Computed values

Task: estimate the r2SCAN+rVV10 result for the reaction Sn-O-H* + SiH(NMe2)3 → Sn-O-SiH(NMe2)2* + HNMe2 (next cycle's ligand exchange; following O-H* + SnCl4 → O-SnCl3* + HCl and then O-SnCl3* + H2O → O-SnCl2(OH)* + HCl and then O-SnCl2(OH)* + H2O → O-SnCl(OH)2* + HCl and then O-SnCl(OH)2* + H2O → O-Sn(OH)3* + HCl; the grafted Sn is bonded to one O and one OH of the surface) on α-cristobalite SiO2(101) with 4.9 single silanols per nm² (1.63 nm² cell) (remark: the starting surface has a lower form).
Answer: Si–O interatomic distance for the new bond in the product structure 1.62 Å and H–O interatomic distance for the new bond in the product structure 0.99 Å